{"compound": "Mo3Si4Ge2", "space_group": "C2, #5", "method": "r2SCAN", "maximum zone-centre phonon frequency ω_max of the modelled cell [cm-1]": 398.8, "mixing enthalpy with respect to P6222 MoSi2 and P6222 MoGe2 [meV per atom]": 27.21}
{"compound": "HgCdPdRb2Cl8", "space_group": "Cm, #8", "method": "r2SCAN+D3(BJ)-ATM", "maximum zone-centre phonon frequency ω_max of the modelled cell [cm-1]": 335.7}
{"compound": "CdPb3TeS3", "space_group": "Pmmm, #47", "method": "r2SCAN", "maximum zone-centre phonon frequency ω_max of the modelled cell [cm-1]": 218.1}
{"compound": "ZrMgN2", "space_group": "R-3m, #166", "method": "PET-OMAD-S (machine-learned potential)", "maximum zone-centre phonon frequency ω_max of the modelled cell [cm-1]": 625.2}
{"compound": "Ni2Pd7", "space_group": "Fmmm", "method": "r2SCAN", "remark": "doubtful: the run may have ended in a false, metastable or unconverged electronic or spin state", "maximum zone-centre phonon frequency ω_max of the modelled cell [cm-1]": 219.7}
{"compound": "Ga2Al2B2Sb5P", "space_group": "C2", "method": "r2SCAN", "maximum zone-centre phonon frequency ω_max of the modelled cell [cm-1]": 541.0, "mixing enthalpy with respect to Imm2 GaAlBP3 and Imm2 GaAlBSb3 [meV per atom]": 57.98}
{"compound": "Bi2InTlO8", "space_group": "C2/m, #12", "method": "r2SCAN", "maximum zone-centre phonon frequency ω_max of the modelled cell [cm-1]": 670.6}
{"compound": "ordered K0.5Li0.5BeP", "space_group": "C2/m, #12", "method": "LC-ωPBE", "maximum zone-centre phonon frequency ω_max of the modelled cell [cm-1]": 691.4}
{"compound": "Al2AgLiTe4", "space_group": "I-42m, #121", "method": "BEEF-vdW", "maximum zone-centre phonon frequency ω_max of the modelled cell [cm-1]": 342.9}
{"compound": "ordered Hf0.5Zr0.5Mg5", "space_group": "C2/m, #12", "method": "MACE-MPA-0 (machine-learned potential)", "maximum zone-centre phonon frequency ω_max of the modelled cell [cm-1]": 235.5, "mixing enthalpy with respect to Cmmm HfMg5 and Cmmm ZrMg5 [meV per atom]": -0.244}
{"compound": "Hf3TeSe2H3I3", "space_group": "Cm, #8", "method": "HSE06+D3", "maximum zone-centre phonon frequency ω_max of the modelled cell [cm-1]": 1115, "mixing enthalpy with respect to R3m HfTeHI and R3m HfSeHI [meV per atom]": 1.401}
{"compound": "SrO2", "space_group": "Pna21", "system": "on the lattice of CaO2", "method": "PBEsol", "maximum zone-centre phonon frequency ω_max of the modelled cell [cm-1]": 1006}